Simulation summary

Crystal; Space group; Theory; Remark; Result
Ga3ScO6; R-3; PBE; doubtful: it includes the strain energy of another functional's geometry; total energy with respect to the R3 configuration with 50% unlike-atom pairs -4.831 meV atom⁻¹
AuPSn2O6; Pmm2; MACE-MPA-0 (machine-learned potential); -; V/N 13.5 Å³ per atom
LaMn5P3; Cmcm; PBE; -; max. atomic spin moment ms 1.810 Bohr magnetons
Hg2SbCl; R3m; PBE; -; theoretical energy gap 0.00 eV